Calculations on MnZrSnSe3 (space group Cmcm) with r2SCAN+rVV10 yield a size of the spin moment per manganese atom with spin-orbit interaction included of 3.62 μB and a size of the spin moment per zirconium atom with spin-orbit interaction included of 0.31 μB.
With r2SCAN, we obtain for TlZn4Sb3O12 (space group R3) an average Bader charge of Tl of 0.81 e, an average Bader charge of Zn of 1.36 e, an average Bader charge of Sb of 3.04 e and an average Bader charge of O of -1.28 e.
With r2SCAN, we obtain for Nb2OsB2 (space group P4/mnc) an interband contribution to ε2 at 0.5 eV of 97, an interband contribution to ε2 at 0.75 eV of 56, an interband contribution to ε2 at 1 eV of 37, an interband contribution to ε2 at 1.25 eV of 30, an interband contribution to ε2 at 1.5 eV of 27 and an interband contribution to ε2 at 2 eV of 25.
Calculations on YFe2Ga2B (space group P4/mmm) with r2SCAN yield an unscreened plasma frequency of 2.14 eV, a Fermi-surface rms average of vF of 2.50 ×10⁵ m/s, a product of resistivity and mean free path of 30.5 ×10⁻¹⁶ Ω m², an ωp,min of 1.86 eV, a maximum plasma energy ħω_p of 2.26 eV and a ρλ along the most favorable axis of 27.4 ×10⁻¹⁶ Ω m².
Calculations on ScPd6Zn5 (space group Cmmm) with r2SCAN (remark: metallic, and in good metals electrons carry most of the heat) yield a Pugh's ductility index (B/G) of 2.81, a P-wave velocity VP of 4.82 km s⁻¹, a shear sound velocity of 2.36 km s⁻¹, a Debye sound velocity vD of 2.66 km s⁻¹, a Debye temperature (ΘD) of 324 K and a κL,min of 0.89 W/m·K.
With r2SCAN, we obtain for YZrNi4Ga2 (space group P-6m2) a bulk modulus K of 131 GPa.
With r2SCAN+rVV10, we obtain for NaGdTe4 (space group P4/nbm) an electron mass m* in the basal (ab) plane of 0.51 mₑ and a me*[001] of 15 mₑ.
With HSE06, we obtain for YbSnTeO6 (space group P312) a magnitude of the largest Yb magnetic moment within atomic spheres of 0.37 μB.
Calculations on TmCu4Ag (space group F-43m) with r2SCAN yield a bulk modulus K of 124 GPa.
With r2SCAN, we obtain for Sc4AuSnO (space group Cmcm) an unscreened plasma frequency of 1.89 eV, a Fermi-surface rms average of vF of 2.04 ×10⁵ m/s, a product of resistivity and mean free path of 33.5 ×10⁻¹⁶ Ω m², an ωp,min of 1.19 eV, a maximum plasma energy ħω_p of 2.19 eV and a ρλ along the most favorable axis of 26.3 ×10⁻¹⁶ Ω m².
With HSE06, we obtain for CsRuAgH6 (space group Cm) a computed minimum direct band gap of 3.10 eV and a computed fundamental gap including spin–orbit effects of 2.07 eV.
Calculations on Fr2Pd3Te4 (space group Fmmm) with r2SCAN+rVV10 shifted to the HSE06 gap yield a computed blueshift of the absorption onset from the bandgap of 0.32 eV, a direct absorption onset at α = 10 μm⁻¹ of 1.95 eV, a direct absorption coefficient at 589 nm of 24 per μm and a theoretical maximum power conversion efficiency of a 0.5 μm thick solar cell from direct absorption of 22.9 %.
With r2SCAN, we obtain for FePd3Au2 (space group Cmmm) a density of states at the Fermi level with spin-orbit coupling of 0.43 per eV per atom.
Calculations on Ba2NiTeO6 (space group Fm-3m) with r2SCAN+U yield an average on-site plus induced spin moment μs per Ni of 2 μB.
Calculations on Y6Sn2BiTe3 (space group C2/m) with r2SCAN+rVV10 yield an unscreened plasma frequency of 2.99 eV, a Fermi-surface rms average of vF of 7.06 ×10⁵ m/s, a product of resistivity and mean free path of 39.3 ×10⁻¹⁶ Ω m², an ωp,min of 2.87 eV, a maximum plasma energy ħω_p of 3.08 eV and a ρλ along the most favorable axis of 36.7 ×10⁻¹⁶ Ω m².
With r2SCAN, we obtain for Mg3Cu8In (space group R3m) a reflectance (λ = 450 nm) of 62 %, a reflectance (λ = 550 nm) of 69 %, a reflectance (λ = 633 nm) of 69 % and a reflectance (λ = 650 nm) of 68 %.
With r2SCAN + SOC, we obtain for K3La3CeSe8 (space group R-3m) a spin-orbit-induced spin splitting in the valence band of 0.00 meV, a k-linear spin-splitting coefficient of the valence band of 0.00 eV Å, a CB spin splitting of 0.00 meV and a conduction-band spin-splitting coefficient α of 0.00 eV Å.
With r2SCAN, we obtain for Au2Zn3 (space group P-3m1) a real dielectric function ε1(633 nm) of -6.7 and an Im(ε) at 633 nm of 19.
Calculations on Pa2Se4Br (space group Ima2) with r2SCAN+rVV10 yield an average volume per atom of 28 A^3/atom.
Calculations on GeSb4S7 (space group P-3m1) with r2SCAN+rVV10 yield a VB1–VB2 splitting of 0.09 eV.
Calculations on K4PaPu3S8 (space group R-3m) with r2SCAN+rVV10 yield an enthalpy of formation of -1.9 eV/atom.
Calculations on CaEu2UN4 (space group I4/mmm) with r2SCAN yield a nearest-neighbour bond length d(U–N) of 2.10 angstrom, a nearest-neighbour bond length d(Ca–N) of 2.48 angstrom and a nearest-neighbour bond length d(Eu–N) of 2.52 angstrom.
Calculations on NiPdTaTe3 (space group P2_1/m) with r2SCAN+rVV10 yield a perceptual lightness L* of 70, a CIELAB a* of 1, a CIELAB yellow-blue coordinate b* of -1 and a C* value in CIELAB color space of 1.
Calculations on Sr2Ca5Al2 (space group Cmce) with r2SCAN yield an average Bader charge of Sr of 0.23 e, an average Bader charge of Ca of 0.94 e and an average Bader charge of Al of -2.58 e.